DFT results

Mo2CoPt8 in C2/m by r²SCAN → plasma frequency 3.62 eV, rms Fermi velocity 3.01 ×10⁵ m/s, resistivity times mean free path 12.5 ×10⁻¹⁶ Ω m², lowest plasma frequency 3.07 eV, highest plasma frequency 4.04 eV, resistivity times mean free path along best axis 10.4 ×10⁻¹⁶ Ω m²
cesium thallium vanadium chloride (Cs<sub>3</sub>TlV<sub>2</sub>Cl<sub>9</sub>) in #12 by r2SCAN+U+rVV10 → mean field temperature 106 K, Curie Weiss temperature 71 K, magnon bandwidth 58 meV
Ag<sub>3</sub>OF<sub>2</sub> in #12 by r2SCAN shifted to the HSE06 gap → refractive index at long wavelengths 2.99, electronic permittivity 8.92, refractive index at 589 nm 2.49, birefringence at long wavelengths 1.330, birefringence at 589 nm 0.861, onset of direct absorption at 1 per μm 1.45 eV
barium strontium manganese chloride (BaSr<sub>2</sub>MnCl<sub>8</sub>) in #10 by r2SCAN+U+rVV10 → effective density of valence states at 300 K 1.7e+20 per cm³, distance to the next valence band of its spin 0.02 eV, distance to the valence top of the other spin 0.59 eV
calcium gadolinium oxide (CaGd<sub>2</sub>O<sub>4</sub>) in #62 by r²SCAN → shear modulus 56.0 GPa, Young's modulus 141 GPa, Poisson ratio 0.26, density 7.02 g/cm³, hydrostatic bulk modulus 86.6 GPa, universal anisotropy index 0.67
calcium lanthanum platinum silicide (CaLaPt<sub>2</sub>Si<sub>2</sub>) in #164 by r²SCAN → reflectance (450 nm) 46 %, reflectance (550 nm) 57 %, reflectance (633 nm) 57 %, reflectance (650 nm) 57 %
lindgrenite (Cu<sub>3</sub>Mo<sub>2</sub>O<sub>8</sub>(OH)<sub>2</sub>) by r2SCAN+U → formation energy -1.40 eV per atom
Pd25Ge9 in P-3 by r²SCAN → electrons per atom (filled shells, Pd 4d) 9.3, band centre from the Fermi level (filled shells, Pd 4d) -3.02 eV, electrons per atom (filled shells, Ge 4s) 1.4, band centre from the Fermi level (filled shells, Ge 4s) -9.41 eV, electrons per atom (filled shells, Ge 4p) 2.7, band centre from the Fermi level (filled shells, Ge 4p) -4.29 eV
CoNi2Pt in P4/mmm by r²SCAN → colour CIELAB (L*) 85, colour CIELAB (a*) 0.00, colour CIELAB (b*) 0.00, colour CIELAB (C*) 0.00
YScFe<sub>10</sub> intermetallic in #47 by r²SCAN → states at the Fermi level per eV per atom of its element (Y 4d) 0.51, states at the Fermi level per eV per atom of its element (Sc 3d) 0.46, states at the Fermi level per eV per atom of its element (Fe 3d) 0.63
Au<sub>2</sub>CuAl intermetallic in #123 by r²SCAN → mean Bader charge (Au) -1.10 e, mean Bader charge (Cu) 0.33 e, mean Bader charge (Al) 1.87 e
Ba<sub>2</sub>PdAuAl<sub>4</sub> intermetallic in #38 by r²SCAN → electrons per atom (filled shells, Al 3p) 2.5, band centre from the Fermi level (filled shells, Al 3p) -2.65 eV
Rb5AuOBr2 in Cmcm by r2SCAN+rVV10 → mean Bader basin volume (Rb) 29.1 Å³, mean Bader basin volume (Au) 49.3 Å³, mean Bader basin volume (O) 21.8 Å³, mean Bader basin volume (Br) 46.4 Å³
sodium silver palladium fluoride (NaAgPdF<sub>6</sub>) in #163 by r2SCAN + spin-orbit coupling → r2SCAN gap with the coupling 1.14 eV
BaAu<sub>2</sub>In<sub>2</sub> intermetallic in #62 by r²SCAN → reflectance (450 nm) 48 %, reflectance (550 nm) 54 %, reflectance (633 nm) 66 %, reflectance (650 nm) 67 %
niobium gold tin carbide (Nb<sub>4</sub>AuSnC<sub>2</sub>) in #187 by r²SCAN → states at the Fermi level 0.46 per eV per atom
rubidium europium oxide (RbEuO<sub>2</sub>) in #166 by r²SCAN → electrons per atom (filled shells, O 2p) 5.0, band centre from the valence band top (filled shells, O 2p) -2.25 eV
Eu<sub>3</sub>GdO<sub>4</sub>Cl<sub>4</sub> in #25 by r²SCAN → formation energy -3.01 eV per atom
Pd4GeSi3 in Pm by r²SCAN → colour CIELAB (L*) 76, colour CIELAB (a*) 0.00, colour CIELAB (b*) -2, colour CIELAB (C*) 2
Y<sub>3</sub>AsTe<sub>2</sub> in #12 by r2SCAN+rVV10 → resistivity times mean free path along worst axis 32.4 ×10⁻¹⁶ Ω m²
sinhalite (MgAlBO<sub>4</sub>) by r²SCAN → mean electron effective mass 0.47 electron masses
MgAu<sub>2</sub>Zn intermetallic in #123 by r²SCAN → electrons per atom (filled shells, Au 5d) 9.8, band centre from the Fermi level (filled shells, Au 5d) -5.12 eV, electrons per atom (filled shells, Zn 3d) 10, band centre from the Fermi level (filled shells, Zn 3d) -7.76 eV
aluminum sulfide (AlS) in #166 by r2SCAN+rVV10 → gap slope with pressure -176 meV/GPa, calculated gap slope with log volume 5.09 eV, calculated least direct gap slope with log volume 0.97 eV, hydrostatic bulk modulus 29.0 GPa
HfZrRhPd intermetallic in #216 by r²SCAN → nearest neighbours (Hf–Pd) 2.85 Å, nearest neighbours (Hf–Rh) 2.85 Å, nearest neighbours (Zr–Rh) 2.85 Å